Calculated properties

r²SCAN run on orthorhombic Co3Pt13 [Amm2, No. 38] finished: resistivity times mean free path along worst axis = 13.1 ×10⁻¹⁶ Ω m², spin polarisation of current = 45 %
r²SCAN run on orthorhombic Th3Ni4Si4 [Immm, No. 71] finished: resistivity times mean free path along worst axis = 22.5 ×10⁻¹⁶ Ω m²